First-principles data

[r2SCAN ΔSCF on r2SCAN+rVV10 geometries] OH-terminated m-ZrO2(-111) (4.5 bridging OH nm⁻²), N atom (in C9H17N2Zr; bonded to 2 C and Zr, and to Zr of the surface; one of 2 alike) of the adsorbed product of the step O-H* + ZrCp(NMe2)3 → O-Zr(C5H5)(NMe2)2* + HNMe2, coverage = 0.75/nm2 (remark: not checked against measurements; the product may have lower forms): N 1s core-level shift (CLS) vs. gas-phase CpZr(NMe2)3 N bonded to 2 C and Zr, mean of 3 alike atoms = -0.18 eV, initial-state part of the N 1s shift (relative to N bonded to 2 C and Zr in gaseous ZrCp(NMe2)3, a mean over 3 such atoms) = 0.87 eV, final-state (screening) part of the N 1s shift (relative to N bonded to 2 C and Zr in gaseous ZrCp(NMe2)3, a mean over 3 such atoms) = -1.05 eV